First-principles data

[r2SCAN] Ca2LaSe (P4/nmm): formation energy = -1.07 eV/atom
[r2SCAN+rVV10] WS₄ (Ama2): density = 3.53 g/cc, energy relative to the most stable decomposition products = 463 meV per atom, cohesive energy (E_coh) = 4.23 eV/atom
[r2SCAN+rVV10] Pd2Ir2S5 (Pna21): formation energy = -0.34 eV/atom
[r2SCAN] Sr4Sb2O9 (P21/c): atomic volume = 14.3 Å³ per atom
[r2SCAN] MnGeO₄ (P2/c): atomic volume = 9.1 Å³ per atom
[r2SCAN] SrLaGe₃ (I4̄2d): calculated bandgap energy = 0.00 eV
[diffusion Monte Carlo on cohesion (with LDA's fixed nodes)] P₂S₇ (P2₁/c): DMC cohesive energy = 3.14 eV/atom
[r2SCAN+rVV10] Sr₂HfS₃ (P6₃/mmc): K_0 = 81 GPa